With r2SCAN on r2SCAN+rVV10 geometries, we obtain for a surface Cu atom (bonded to 9 Cu, and to O of the adsorbate; 0.1 Å above the adsorbate-free surface's top heavy atom) beside intact adsorbed EtCOOH on bare Cu(111) (coverage 1.14 per nm²) a Bader charge on Cu in the ground state of 0.18 e and a Bader charge on core-ionised Cu, counting the hole's positive charge of 0.68 e.